DFT results

With DFT (PBEsol), we obtain for Sr<sub>4</sub>Sb<sub>2</sub>O (space group #107) (+2% uniaxial strain along [001]) (remark: doubtful) a low-frequency dielectric constant of 20.6.
Calculations on CdMgS<sub>2</sub> (space group #31) (+2.4% uniaxial strain along [001]) with r2SCAN+D3(BJ)-ATM yield a low-frequency dielectric constant of 7.4.
With DFT (PBEsol), we obtain for HfSn2GeO8 (space group Imm2) a low-frequency dielectric constant of 16.9.
With DFT (PBEsol), we obtain for Ga<sub>4</sub>SiO<sub>8</sub> (space group #12) (+3% biaxial strain in the (001) plane) a low-frequency dielectric constant of 14.4.